Simulation summary

gas-phase dissociative electron attachment e⁻ + Mg(EtCp)(OH) → Mg(OH)⁻ + EtCp by PBE0-D3(BJ)//ωB97X-D3(BJ) (remark: not checked against measurements) → thermochemical reaction threshold ΔE(0 K) 2.21 eV
amorphous InGaZnO4 with 6.9 OH per nm², band of the Ga-O stretch of O bonded to Ga, In and Sn (mixed with the Sn-O stretch of O bonded to Ga, In and Sn; one mode per cell) at the reacting site before the step O-SnMe3* + H2O → O-SnMe2(OH)* + CH4 (earlier: SnMe4 binds at O-H and loses Me as CH4), 1.2 nm² cell by r2SCAN+rVV10 (remark: such values missed their lab check in r2SCAN+rVV10; one small patch, and a learned potential made the glass) → harmonic normal-mode frequency 667 cm-1, harmonic wavenumber with deuterium substituted for hydrogen 677 cm-1